r2SCAN meta-GGA gives langasite-type strontium niobium gallium silicate an average on-site force constant of Sr of 109 N/m, an average on-site force constant of Ga of 365 N/m, an average on-site force constant of Nb of 464 N/m, an average on-site force constant of Si of 737 N/m and an average on-site force constant of O of 268 N/m.
r2SCAN meta-GGA predicts that CsSn [P-43n, cubic] (temperature: 300 K) has a median mean free path of heat-carrying phonons of 20 nm, a v_median of heat-carrying phonons of 0.97 km s⁻¹ and a median relaxation time τ of the heat carriers of 15 ps.